DFT results

Q: What does rev-vdW-DF2 give for a lutetium substitutional on lanthanum (LuLa) in La-Zn-Al compound La2Zn3Al6 (P31m) (1/6 substitution) (remark: doubtful: it includes the strain energy of another functional's geometry)?
A: The substitution energy is 0.83 eV.

Task: estimate the rev-vdW-DF2 result for the (110) surface of ZnAl (P4/mmm) (9.9 Å film).
Answer: density of states within about 0.2 eV of the Fermi level 0.373 states/eV per atom